Computed values

When a surface Ga atom (bonded to 5 O; 1.7 Å below the adsorbate-free surface's top heavy atom) beside reacted ZnEt2 (split into C2H5Zn (on Ga and O) and C2H5 (on Ga)) on adsorbate-free β-Ga2O3(010) (adsorbed at a surface density of 0.73 × 10¹⁴ per cm²) is calculated with r2SCAN+rVV10 (remark: the surface is metastable, as it has a lower form; other products may be lower), the d_min(Ga–O) is 1.83 Å and the largest bond length d(Ga–O) is 2.14 Å.